Computed values

| Compound | Symmetry | Case | Method | Remark | Result |
|---|---|---|---|---|---|
| C2H6(a) → C2H5(a) + H(a) on the Al-terminated (10-11) face of Ni2Al3 | - | - | harmonic transition-state theory on optB88-vdW//rev-vdW-DF2 | the same calculation in rev-vdW-DF2 missed its lab check on barriers | log10 of the forward rate constant in s⁻¹ at 200 °C 0.9; log10 of the forward rate constant in s⁻¹ at 300 °C 2.6; log10 of the forward rate constant in s⁻¹ at 400 °C 3.9; log10 of the reverse rate constant in s⁻¹ at 300 °C, per site at unit coverages -1.2; reactive sticking coefficient at 300 °C (log10) -8.8 |
| cubic BN (F-43m) with Si on 1.56% of the N sites (1.3×10²¹ cm⁻³) | - | periodic array of neutral dopants, at the undoped r2SCAN lattice, site symmetry 3m, no spin-orbit coupling | r²SCAN | not checked against measurements; another form is close in energy, and other methods may prefer it | calculated centroid of the second-lowest majority-spin impurity band in the band gap, measured from the valence band maximum 1.59 eV; calculated minimum energy of the second-lowest majority-spin defect band within the gap, measured from the valence-band edge 1.45 eV; calculated top edge of the second-lowest spin-majority impurity band in the band gap relative to the valence band maximum 1.78 eV; filling of the second-lowest majority-spin impurity band in the gap 100 %; Si character of the second-lowest majority-spin impurity band in the band gap 26 %; proportion of the second-lowest in-gap impurity band localised on the neighbours of Si (majority spin) 31 % |
| an O vacancy holding one H in amorphous Sn-Zn oxide (Sn:Zn = 1:2) | - | Fermi level at the conduction band minimum, against ½O2 and ½H2 | r²SCAN | a learned potential made the glass; not checked against measurements; some of its traps are shallow in r2SCAN, and may ionise in a larger cell | site-to-site variation (standard deviation) of ΔH_f for the defect with charge -1 0.50 eV |
| amorphous InGaZnO4 (a-InGaZnO4) | - | O atom (bonded to 3 In; 3.11 Å from the defect) (the higher in coupling of 2 such) at an O vacancy with one H 2.6 Å away (charge -1; as H on metal; the missing O was bonded to 1 In, 1 Ga and 1 Zn; the metals nearest to the vacant site are In at 1.5 Å, Ga at 1.6 Å, Ga at 2.6 Å, Ga at 3.5 Å and Ga at 3.6 Å) | r²SCAN | such values missed their lab check; a learned potential made the glass; the structure isn't a minimum in HSE06; metals trap two of the electrons, and in HSE06 such forms are almost never as stable as charge +1 | ¹⁷O quadrupole coupling constant (C_Q) 5.12 MHz; electric-field-gradient (EFG) asymmetry η 0.80 |
| Mo at the Σ3 (112)[1-10] symmetric tilt grain boundary in fcc Ir | - | substituting on the most open Ir site, one solute atom per 0.72 nm² | r²SCAN | this method missed its lab check | segregation energy from substitutional solution in bulk iridium (negative when the solute is bound) 0.32 eV |
| C | #227 | Co substitutional (Co_C), net magnetization 1 μB (q = 0), 2 μB (q = -1) | DD-r²SCAN | such values missed their lab check | luminescence band width at 0 K for capture of an electron by the defect with charge 0 0.24 eV; luminescence band width at 0 K for capture of a hole by the defect with charge -1 0.25 eV |
| clean InP(110) slab | - | F atom (bonded to C; one of 6 alike) of intact adsorbed hexafluoroacetylacetone (enol), coverage = 0.68/nm2 | r²SCAN ΔSCF on r²SCAN+rVV10 geometries | not checked against measurements | F 1s binding energy shift with respect to F bonded to C in Hhfac vapor, average of 6 like atoms -1.87 eV; initial-state part of the F 1s shift (relative to F bonded to C in gaseous Hhfac, a mean over 6 such atoms) -0.54 eV; final-state (screening) part of the F 1s shift (relative to F bonded to C in gaseous Hhfac, a mean over 6 such atoms) -1.33 eV |
| NH3* → NH2* + H* on Ru(0001) with 3.1 nm⁻² of preadsorbed N,N'-dimethylacetamidinate | - | 1.59 nm² cell, Me-amd: N,N'-dimethylacetamidinate | harmonic transition-state theory on rev-vdW-DF2 | this method missed its lab check on clean surfaces' barriers | log10 of the forward rate constant in s⁻¹ at 200 °C 2.7; log10 of the forward rate constant in s⁻¹ at 300 °C 4.6; log10 of the forward rate constant in s⁻¹ at 400 °C 5.9; log10 of the reverse rate constant in s⁻¹ at 300 °C, per site at unit coverages -0.6; log10(reaction probability per collision from the gas) at 300 °C, site blocking by the layer ignored -7.8 |
| a-InGaZnO (In:Ga:Zn = 1:3:6) | - | Zn atom (bonded to 4 O at 1.92 to 2.04 Å), quenched sample no. 8, free of defects | LAK on r²SCAN geometries | such values missed their lab check; a learned potential made the glass | ⁶⁷Zn quadrupole coupling constant (C_Q) -17.6 MHz |
| gaseous AlH(NEtMe2) | - | name: (ethyldimethylamine)hydridoaluminium | binary-encounter-Bethe (BEB) theory on G0W0 levels//ωB97X-D3(BJ) | not checked against measurements | ⟨σ_ion v⟩ for Maxwellian electrons at kT_e = 2 eV 2.4e-15 m³/s; ⟨σ_ion v⟩ for Maxwellian electrons at kT_e = 3 eV 1e-14 m³/s; ⟨σ_ion v⟩ for Maxwellian electrons at kT_e = 5 eV 4.3e-14 m³/s; ⟨σ_ion v⟩ for Maxwellian electrons at kT_e = 10 eV 1.6e-13 m³/s |
| third transition state in the aqueous cleavage of the B-N bond of B(NH2)(OH)-NHB(NH2)2 (a cluster model of boron nitride) by HF | - | 3 further explicit waters, etchant at 1 mol/L, associative path; at this point: H transfer | B3LYP-D4/C-PCM | - | length of the B–N bond to the leaving group 1.625 Å; imaginary frequency magnitude 991 cm-1 |
| interstitial C near the interface between nitrided SiO2 and the polar faces of 4H-SiC | - | 5.5 Å into the amorphous SiO2 from interface 1, the Si face, (0001), of 4H-SiC against nitrided SiO2, bonded to 1 O + 1 Si at charge +2, bonded to 1 O + 2 Si at charge -1 | r²SCAN | one site in one model; one charge is only metastable; includes a wider rearrangement of the stack; the same calculation in HSE06 missed its lab check | +1/0 CTL referenced to the 4H-SiC VBM -0.21 eV |
| bare (100)-oriented copper surface | - | O atom (bonded to H and C, and to 2 Cu of the surface) of intact adsorbed iPrOH, coverage = 0.99/nm2 | PBEsol ΔSCF on r²SCAN+rVV10 geometries | not checked against measurements | core-level O 1s binding-energy shift (relative to O bonded to H and C in gaseous iPrOH, after adding the adsorbate-free surface's work function) -0.54 eV |
| antipolar o-ZrO2 (001) film (Pbca, freestanding, 6 cation layers thick) | - | orientation indexed to a 10.1 × 5.3 × 5.1 Å cell, clean slab, 1 substitutional Ti at Zr sites in each 53 Å² lateral cell, dopants one cation layer below the surface | one-shot HSE06 on r²SCAN+rVV10 orbitals and geometries | the same calculation in r2SCAN+rVV10 missed its lab check; includes a lasting rearrangement of the host | segregation energy ΔE_seg with respect to the slab's middle layers (negative values favour segregation) -0.292 eV per Ti |
| fluorinated wz-ZnO(10-10), 11.9 F nm⁻² | - | ligand transfer F* + BCl3 → Cl* + BFCl2, which hands Cl to a top Zn atom (originally bonded to 4 F and 1 O; already with 1 Cl in place of as many F), 1.34 nm² supercell | rev-vdW-DF2//r²SCAN+rVV10 | not checked against measurements; the surface is metastable, as it has a lower form | adsorption energy E_ads prior to reaction, with negative values for exothermic adsorption -0.33 eV; ΔE (separated reactants → separated products) -0.98 eV; ΔE_rxn (separated reactants → adsorbed products, before desorption) -1.26 eV; product desorption energy 0.28 eV |
| a-InZnO (In:Zn = 1:2) | - | Zn atom (bonded to 4 O; 3.78 Å from the defect) at an O vacancy holding two H (charge 0; as two H on metals; the missing O was bonded to 1 In and 3 Zn; nearest metals Zn at 1.9 Å, Zn at 2.0 Å, In at 2.1 Å, Zn at 2.7 Å and Zn at 2.9 Å) | r²SCAN | not checked against measurements; a learned potential made the glass; with the core hole its sign may differ | initial-state Zn 1s core-level binding energy shift relative to the Zn average in the defect-free film 0.51 eV; Zn 1s BE shift (initial state only, same atom, defective minus pristine) -0.04 eV |